Crystal & Space group & Functional & Result \\
\hline
potassium sodium plutonium bromide (KNaPuBr6) & P-31c, No. 163 & r²SCAN+rVV10 & E_f -1.73 eV/atom \\
Sr2Zn3In4Sn intermetallic & P-4m2, No. 115 & r2SCAN meta-GGA & real relative permittivity (n² − k²) at 633 nm -2.8; imaginary part of the dielectric function at 633 nm 26 \\
Sc2NiIrIn4 intermetallic & Amm2, No. 38 & r2SCAN meta-GGA & L* (CIELAB colour) 77; CIELAB a* (+ red, − green) 2; colour coordinate b* 1; metric chroma C*_ab 2 \\
CrB2 & P63/mmc & r2SCAN meta-GGA & real relative permittivity (n² − k²) at 633 nm 6.1; imaginary part of the dielectric function at 633 nm 14 \\
Ba2AgTeO6 & I4/m & r2SCAN meta-GGA & Weiss constant θ -47 K \\
lutetium molybdate (Lu2Mo3O12) & C2/c, No. 15 & r²SCAN shifted to the HSE06 gap & photon energy at which the direct absorption coefficient reaches 1 μm⁻¹ 4.69 eV; calculated absorption threshold measured from the band-gap energy 0.15 eV; photon energy at which the direct absorption coefficient reaches 10 μm⁻¹ 4.88 eV; linear absorption coefficient (direct transitions, 589 nm) 0.00 per μm; photovoltaic efficiency limit of a 0.5 μm film from direct optical transitions 0.0 % \\
La2Pd2Ga3 intermetallic & C2/m, No. 12 & r2SCAN meta-GGA & electric field gradient (EFG) V_zz at lanthanum nuclei 12.4 ×10²¹ V/m²; η_Q(La) 0.70; magnitude of C_Q(La) 61.6 MHz; frequency of the uppermost La NQR line 12.5 MHz; electric field gradient (EFG) V_zz at palladium nuclei 8.28 ×10²¹ V/m²; η_Q(Pd) 0.76 \\
BaPdAl9 intermetallic & P63/mmc, No. 194 & r2SCAN meta-GGA & bulk elastic modulus 75 GPa \\
rubidium lanthanum cerium sulfide (Rb3La2CeS6) & C2/m, No. 12 & r²SCAN+rVV10 & mean Bader charge on rubidium atoms 0.80 e; mean Bader charge on lanthanum atoms 1.92 e; mean Bader charge on cerium atoms 1.89 e; mean Bader charge on sulfur atoms -1.36 e \\
lithium magnesium rhodium hydride (LiMgRhH6) & P-43m, No. 215 & r2SCAN meta-GGA & energy above the convex hull 0.0 meV per atom; E_coh 2.93 eV/atom; calculated density 3.22 g cm⁻³ \\
Mn2Ni3Ga intermetallic & P-3m1, No. 164 & r2SCAN meta-GGA & DOS at the Fermi level 0.74 per eV per atom \\
Ca4Ag3Sn intermetallic & R-3m, No. 166 & r2SCAN meta-GGA & resistivity × MFP, worst axis 20.5 ×10⁻¹⁶ Ω m² \\
copper ditelluride (CuTe2) & Pnnm, No. 58 & r²SCAN+rVV10 & unscreened Drude plasma energy 4.63 eV; lowest of the three principal unscreened plasma energies 4.20 eV; energy of the lowest plasmon mode 17.00 eV; localized surface plasmon resonance quality factor −ε_1/ε_2 at 633 nm 0.16; fraction of incident sunlight absorbed by an opaque specimen 46 %; luminous transmittance T_lum for a 10 nm thin film 29 % \\
Tm2Ni2In & Cmmm & r2SCAN meta-GGA & unscreened Drude plasma energy 4.65 eV; lowest of the three principal unscreened plasma energies 2.83 eV; energy of the lowest plasmon mode 12.84 eV; localized surface plasmon resonance quality factor −ε_1/ε_2 at 633 nm 0.41; fraction of incident sunlight absorbed by an opaque specimen 39 %; luminous transmittance T_lum for a 10 nm thin film 32 % \\
Ba3SrZn2 & P4/mmm & r2SCAN meta-GGA & magnetisation μ_0M 0.030 T; spin polarization at the Fermi level -11 % \\
cesium scandium titanium selenide (Cs2Sc2TiSe6) & C2/m, No. 12 & r²SCAN+rVV10 & electron effective mass m_n* (density of states) 2.7 m₀; effective DOS N_c (T = 300 K) 1.1e+20 cm⁻³; ΔE to next CB 0.10 eV; m_h* 0.49 m₀; m_h* (DOS) 1.5 m₀; effective density of states for holes at T = 300 K 4.4e+19 cm⁻³ \\
Ca3Rh3Zn8 intermetallic & Immm, No. 71 & r2SCAN meta-GGA & interband imaginary permittivity ε″ at 3 eV 8.4; interband imaginary permittivity ε″ at 5 eV 3.7 \\
FeCoPt intermetallic & I4mm, No. 107 & r2SCAN meta-GGA & Fe local moment 3.16 μB; Co local moment 2.03 μB; Pt local moment 0.42 μB \\
Cr3V(PO4)6 & P1, No. 1 & r²SCAN+U & average Bader volume per Cr atom 6.5 Å³; average Bader volume per V atom 6.0 Å³; average Bader volume per P atom 2.8 Å³; average Bader volume per O atom 15.1 Å³ \\
LaY4Ag5 intermetallic & P4/mmm, No. 123 & r2SCAN meta-GGA & interband imaginary permittivity ε″ at 3 eV 6.4; interband imaginary permittivity ε″ at 5 eV 5.6 \\
AgSbO3 & C2/m & r2SCAN meta-GGA & C11 229 GPa; C12 104 GPa; C13 50.9 GPa; C22 197 GPa; C23 62.9 GPa; C33 122 GPa \\
YPt2Ga2 intermetallic & I4/mmm, No. 139 & r2SCAN meta-GGA & interband imaginary permittivity ε″ at 0.5 eV 62; interband imaginary permittivity ε″ at 0.75 eV 47; interband imaginary permittivity ε″ at 1 eV 32; interband imaginary permittivity ε″ at 1.25 eV 25; interband imaginary permittivity ε″ at 1.5 eV 16; interband imaginary permittivity ε″ at 2 eV 8.2 \\
Sr2YCu2NbO8 & P4/mmm, No. 123 & HSE06 hybrid DFT & calculated direct gap E_g^dir 2.79 eV \\
Ag5Au intermetallic & P4/mmm, No. 123 & r2SCAN meta-GGA & DOS at the Fermi level 0.26 per eV per atom \\
lanthanum magnesium tin nitride (La2MgSnN) & P4/mmm, No. 123 & r2SCAN meta-GGA & mean Bader charge on lanthanum atoms 1.42 e; mean Bader charge on magnesium atoms 1.43 e; mean Bader charge on tin atoms -2.18 e; mean Bader charge on nitrogen atoms -2.09 e \\
ordered Zr0.5Ti0.5IrBi & Pm, No. 6 & r2SCAN meta-GGA & bismuth 6s occupation number per atom 1.6; barycentre of the filled part of the Bi 6s band referenced to the valence band edge E_v -11.60 eV; bismuth 6p occupation number per atom 3.5; barycentre of the filled part of the Bi 6p band referenced to the valence band edge E_v -3.50 eV \\
Gd4NCl5 & C2/m & r2SCAN meta-GGA & m_h* along b 0.15 m₀; hole mass 2° off the c-axis 1.7 m₀; hole mass 2° off the bc-plane normal 20 m₀ \\
vanadium tungsten manganese boride (VW2MnB4) & Pmm2, No. 25 & r2SCAN meta-GGA & L* (CIELAB colour) 78; CIELAB a* (+ red, − green) -1; colour coordinate b* 4; metric chroma C*_ab 4 \\
barium uranium nitride (BaU2N4) & Fd-3m, No. 227 & r2SCAN meta-GGA & electron effective mass m_n* (density of states) 2.0 m₀; effective DOS N_c (T = 300 K) 6.9e+19 cm⁻³; ΔE to next CB (same spin) 0.00 eV; energy of the opposite-spin conduction band minimum above the CBM 0.37 eV; m_h* 19 m₀; m_h* (DOS) 13 m₀ \\
barium neptunium oxide (BaNpO3) & Pm-3m, No. 221 & r²SCAN+U & mean Bader charge on barium atoms 1.60 e; mean Bader charge on neptunium atoms 2.46 e; mean Bader charge on oxygen atoms -1.35 e \\
Mg8CuAg2 intermetallic & C2/m, No. 12 & r2SCAN meta-GGA & volume per atom 19.6 Å³ per atom \\
thallium uranium tungsten oxide (TlUWO6) & Imma, No. 74 & r²SCAN+U & average electron effective mass 1.00 m₀ \\